First-principles data

clean (100) surface of TiN, reaction [C2H3O2]* + WF6 → F* + [C2H3O2]WF5* at a full inhibitor layer of acetic acid (bound by AcOH → C2H3O2* + ½ H2; 5.6 per nm²), less one molecule per cell,, lateral cell area 1.78 nm², under 10 Pa of gas by transition-state theory on optB88-vdW//r2SCAN+rVV10 (remark: not checked against measurements; from a constrained structure, not a true saddle; other bonds change too; the product can fall back, so it assumes a further step that takes 1 s; with estimated vibrations) -> lg(r_net / s⁻¹) per site, competing pathways excluded, T = 250 °C -14.0, lg(r_net / s⁻¹) per site, competing pathways excluded, T = 400 °C -10.9, lg(r_net / s⁻¹) per site, competing pathways excluded, T = 550 °C -9.4
bare Cu(111) slab, reaction Hf(NEtMe)4 → C12H31HfN4* + H* (by C-H scission; Hf(NEtMe)4 = tetrakis(ethylmethylamido)hafnium) at a full inhibitor layer of acetic acid (bound by AcOH → C2H3O2* + ½ H2; 6.7 per nm²), lateral cell area 1.48 nm², under 10 Pa of gas by transition-state theory on r2SCAN+rVV10 (remark: not checked against measurements; a product has no bond to the surface, and might desorb; assumes that the H is carried off; the inhibitors move aside, over an unknown barrier; with estimated vibrations) -> lg(r_net / s⁻¹) per site, competing pathways excluded, T = 150 °C -24.6, lg(r_net / s⁻¹) per site, competing pathways excluded, T = 250 °C -20.7, lg(r_net / s⁻¹) per site, competing pathways excluded, T = 350 °C -18.0
bare Mo(110) slab, reaction Ru(EtCp)2 → Ru(EtCp)* + EtCp* (Ru(EtCp)2 = bis(ethylcyclopentadienyl)ruthenium) at a full inhibitor layer of ethanol (bound by EtOH → C2H5O* + ½ H2; 5.9 per nm²), less one molecule per cell,, lateral cell area 1.54 nm², under 10 Pa of gas by transition-state theory on rev-vdW-DF2//r2SCAN+rVV10 (remark: not checked against measurements; a product has no bond to the surface, and might desorb; a spectator ligand has slipped on or left its metal; from a constrained structure, not a true saddle; the product can fall back, so it assumes a further step that takes 1 s; the reference layer relaxed to a lower form; the top may be a constrained point on the way into the layer; with estimated vibrations) -> lg(r_net / s⁻¹) per site, competing pathways excluded, T = 150 °C -21.9, lg(r_net / s⁻¹) per site, competing pathways excluded, T = 250 °C -20.3, lg(r_net / s⁻¹) per site, competing pathways excluded, T = 350 °C -19.3
bare W(110), reaction [C5H4N]* + HfCp2Me2 → Me* + [C5H4N]Hf(C5H5)2Me* (HfCp2Me2 = bis(cyclopentadienyl)dimethylhafnium) at a full inhibitor layer of pyridine (bound by pyridine → C5H4N* + ½ H2; 4.7 per nm²), 1.48 nm² cell, gas at 10 Pa by transition-state theory on optB88-vdW//r2SCAN+rVV10 (remark: not checked against measurements; a higher saddle may lie on the way; from a constrained structure, not a true saddle; the product can fall back, so it assumes a further step that takes 1 s; with estimated vibrations) -> lg(r_net / s⁻¹) per site, competing pathways excluded, T = 150 °C -34.8, lg(r_net / s⁻¹) per site, competing pathways excluded, T = 250 °C -31.3, lg(r_net / s⁻¹) per site, competing pathways excluded, T = 350 °C -28.9
amorphous Si₃N₄ with surface densities of 4.3 NH₂ and 4.3 NH per nm², reaction N-H* + PH2(tBu) → N-PH(tBu)* + H2 (PH2(tBu) = (tert-butyl)phosphine), lateral cell area 1.16 nm², under 10 Pa of gas by transition-state theory on HSE06-D3(BJ)//r2SCAN+rVV10 (remark: r2SCAN+rVV10 missed its lab check on sticking probabilities; its edge-sharing tetrahedra may be unusually reactive; one patch of a glass that a learned potential made; the slab has a lower form; with estimated vibrations) -> lg(r_net / s⁻¹) per site, competing pathways excluded, T = 150 °C -20.9, lg(r_net / s⁻¹) per site, competing pathways excluded, T = 250 °C -17.2, lg(r_net / s⁻¹) per site, competing pathways excluded, T = 350 °C -14.6, lg(r_net / s⁻¹) per site, competing pathways excluded, T = 450 °C -12.7
a-HfO₂ (6.7 OH/nm²), reaction O-H* + Hf(MeCp)2Me(OMe) → O-Hf(MeCp)2(OMe)* + CH4 (Hf(MeCp)2Me(OMe) = methoxo(methyl)bis(methylcyclopentadienyl)hafnium) at a full inhibitor layer of trimethoxy(propyl)silane (bound by Si(nPr)(OMe)3 + H* → SiC5H13O2* + CH4O; 2.5 per nm²), lateral cell area 1.19 nm², under 10 Pa of gas by transition-state theory on rev-vdW-DF2//r2SCAN+rVV10 (remark: not checked against measurements; from a constrained structure, not a true saddle; one patch of a glass that a learned potential made; the final products' energy is unknown; with estimated vibrations) -> lg(r_net / s⁻¹) per site, competing pathways excluded, T = 150 °C -54.3, lg(r_net / s⁻¹) per site, competing pathways excluded, T = 250 °C -44.8, lg(r_net / s⁻¹) per site, competing pathways excluded, T = 350 °C -38.4
AlN(0001), with NH2 on three in four of the top Al atoms and NH3 on the rest, reaction N-H* + SiMe2(NMe2)2 → N-SiMe2(NMe2)* + HNMe2 (SiMe2(NMe2)2 = bis(dimethylamino)dimethylsilane), 1.00 nm² cell, gas at 10 Pa by transition-state theory on ωB97M-V//r2SCAN+rVV10 (remark: r2SCAN+rVV10 missed its lab check on sticking probabilities; includes a surface proton's move; the polar slab has an unscreened field) -> lg(r_net / s⁻¹) per site, competing pathways excluded, T = 150 °C -28.2, lg(r_net / s⁻¹) per site, competing pathways excluded, T = 250 °C -23.7, lg(r_net / s⁻¹) per site, competing pathways excluded, T = 350 °C -20.7, lg(r_net / s⁻¹) per site, competing pathways excluded, T = 450 °C -18.5
bare Ru(0001) slab, reaction Ru(dmbd)(CO)3 → Ru(dmbd)(CO)2* + CO* (Ru(dmbd)(CO)3 = tricarbonyl(2,3-dimethylbutadiene)ruthenium) at a full inhibitor layer of butanethiol (bound by BuSH → C4H9S* + ½ H2; 5.7 per nm²), lateral cell area 1.57 nm², under 10 Pa of gas by transition-state theory on r2SCAN+rVV10 (remark: not checked against measurements; from a constrained structure, not a true saddle; other bonds change too; the final products' energy is unknown; the inhibitors move aside, over an unknown barrier; the top may be a constrained point on the way into the layer; with estimated vibrations) -> lg(r_net / s⁻¹) per site, competing pathways excluded, T = 150 °C -41.1, lg(r_net / s⁻¹) per site, competing pathways excluded, T = 250 °C -33.8, lg(r_net / s⁻¹) per site, competing pathways excluded, T = 350 °C -28.8